We ran r²SCAN on SrCu2Au3 (P6/mmm, No. 191) and found that its Sr-4d N(EF) per eV per Sr atom is 0.67, its Cu-3d N(EF) per eV per Cu atom is 0.11 and its Au-5d N(EF) per eV per Au atom is 0.14.
When MoNi5Zn4 (P4/mmm) is calculated with r²SCAN, the Mo-4d N(EF) per eV per Mo atom is 0.93, the Ni-3d N(EF) per eV per Ni atom is 0.45 and the Zn-3d N(EF) per eV per Zn atom is 0.011.
When MnRu5Al6 (Immm) is calculated with r²SCAN, the Mn-3d N(EF) per eV per Mn atom is 0.26, the Ru-4d N(EF) per eV per Ru atom is 0.40 and the Al-3p N(EF) per eV per Al atom is 0.13.
We ran r²SCAN on La4CuGe8 (Pmm2) and found that its La-5d N(EF) per eV per La atom is 0.47, its La-4f N(EF) per eV per La atom is 0.062, its Cu-3d N(EF) per eV per Cu atom is 0.14, its Ge-4s N(EF) per eV per Ge atom is 0.019 and its Ge-4p N(EF) per eV per Ge atom is 0.30.
When SrCuOSe (P6_3mc, No. 186) is calculated with r²SCAN, the Sr-4d N(EF) per eV per Sr atom is 0.071, the Cu-3d N(EF) per eV per Cu atom is 1.00, the O-2p N(EF) per eV per O atom is 0.50 and the Se-4p N(EF) per eV per Se atom is 0.98.
When Y2IrGe2 (P4/mbm, No. 127) is calculated with r²SCAN, the Y-4d N(EF) per eV per Y atom is 0.69, the Ir-5d N(EF) per eV per Ir atom is 0.39, the Ge-4s N(EF) per eV per Ge atom is 0.012 and the Ge-4p N(EF) per eV per Ge atom is 0.13.
We ran r²SCAN on PrCuCd (P-62m, No. 189) and found that its Pr-5d N(EF) per eV per Pr atom is 1.51, its Cu-3d N(EF) per eV per Cu atom is 0.098 and its Cd-4d N(EF) per eV per Cd atom is 0.012.
We ran r²SCAN+U on NaCu3F6 (Cmmm, No. 65) and found that its Cu-3d N(EF) per eV per Cu atom is 1.23 and its F-2p N(EF) per eV per F atom is 0.095.
When Sr2Au3Zn2 (Cmcm, No. 63) is calculated with r²SCAN, the Sr-4d N(EF) per eV per Sr atom is 0.46, the Au-5d N(EF) per eV per Au atom is 0.049 and the Zn-3d N(EF) per eV per Zn atom is 0.005.
When HoCrB4 (Pbam, No. 55) is calculated with r²SCAN, the Ho-5d N(EF) per eV per Ho atom is 0.075, the Cr-3d N(EF) per eV per Cr atom is 0.098 and the B-2p N(EF) per eV per B atom is 0.011.
We ran r²SCAN on Zr2Ti4C3Sb3 (C2/c) and found that its Zr-4d N(EF) per eV per Zr atom is 0.61, its Ti-3d N(EF) per eV per Ti atom is 0.93, its C-2p N(EF) per eV per C atom is 0.076, its Sb-5s N(EF) per eV per Sb atom is 0.026 and its Sb-5p N(EF) per eV per Sb atom is 0.49.
We ran r²SCAN on bcc W and found that its W-5d N(EF) per eV per W atom is 0.32.
We ran r²SCAN+rVV10 on Y4GaSbTe2 (P2/m, No. 10) and found that its Y-4d N(EF) per eV per Y atom is 0.33, its Ga-4s N(EF) per eV per Ga atom is 0.001, its Ga-4p N(EF) per eV per Ga atom is 0.47, its Sb-5s N(EF) per eV per Sb atom is 0.001, its Sb-5p N(EF) per eV per Sb atom is 0.060 and its Te-5s N(EF) per eV per Te atom is 0.001.
When Mg6Zn6In (Immm, No. 71) is calculated with r²SCAN, the Zn-3d N(EF) per eV per Zn atom is 0.008, the In-5s N(EF) per eV per In atom is 0.12 and the In-5p N(EF) per eV per In atom is 0.40.
We ran r²SCAN on TiIr4Al3 (I4/mmm, No. 139) and found that its Ti-3d N(EF) per eV per Ti atom is 0.44, its Ir-5d N(EF) per eV per Ir atom is 0.32 and its Al-3p N(EF) per eV per Al atom is 0.11.
When Sc3Ru2Rh (P4/mmm) is calculated with r²SCAN, the Sc-3d N(EF) per eV per Sc atom is 0.42, the Ru-4d N(EF) per eV per Ru atom is 0.39 and the Rh-4d N(EF) per eV per Rh atom is 0.25.
When Hf2MoAl (P4/mmm, No. 123) is calculated with r²SCAN, the Hf-5d N(EF) per eV per Hf atom is 0.42, the Mo-4d N(EF) per eV per Mo atom is 0.76 and the Al-3p N(EF) per eV per Al atom is 0.29.
We ran r²SCAN on Ce2Ir4GeSi3 (P-4m2) and found that its Ce-5d N(EF) per eV per Ce atom is 0.43, its Ce-4f N(EF) per eV per Ce atom is 1.71, its Ir-5d N(EF) per eV per Ir atom is 0.25, its Ge-4s N(EF) per eV per Ge atom is 0.020, its Ge-4p N(EF) per eV per Ge atom is 0.27 and its Si-3p N(EF) per eV per Si atom is 0.21.
When Ta3Fe8Pt (R3m, No. 160) is calculated with r²SCAN, the Ta-5d N(EF) per eV per Ta atom is 0.93, the Fe-3d N(EF) per eV per Fe atom is 0.61 and the Pt-5d N(EF) per eV per Pt atom is 0.42.
We ran r²SCAN+rVV10 on BaCu3Te3 (P6_3/m, No. 176) and found that its Ba-5d N(EF) per eV per Ba atom is 0.14, its Cu-3d N(EF) per eV per Cu atom is 0.34, its Te-5s N(EF) per eV per Te atom is 0.010 and its Te-5p N(EF) per eV per Te atom is 0.74.
We ran r²SCAN on Ba2Zn4Al3Sn (P-4m2, No. 115) and found that its Ba-5d N(EF) per eV per Ba atom is 0.57, its Zn-3d N(EF) per eV per Zn atom is 0.013, its Al-3p N(EF) per eV per Al atom is 0.56, its Sn-5s N(EF) per eV per Sn atom is 0.049 and its Sn-5p N(EF) per eV per Sn atom is 0.37.
When CeCm4O10 (I4/mmm, No. 139) is calculated with r²SCAN, the Ce-5d N(EF) per eV per Ce atom is 0.020, the Ce-4f N(EF) per eV per Ce atom is 0.075, the Cm 6d partial density of states at the Fermi level per eV per Cm atom is 0.029, the Cm 5f partial density of states at the Fermi level per eV per Cm atom is 0.72 and the O-2p N(EF) per eV per O atom is 0.37.
We ran r²SCAN on Cu3Al (P4/mmm, No. 123) and found that its Cu-3d N(EF) per eV per Cu atom is 0.090 and its Al-3p N(EF) per eV per Al atom is 0.30.
We ran r²SCAN on Zr5Ge2 (C2/c) and found that its Zr-4d N(EF) per eV per Zr atom is 0.89, its Ge-4s N(EF) per eV per Ge atom is 0.014 and its Ge-4p N(EF) per eV per Ge atom is 0.13.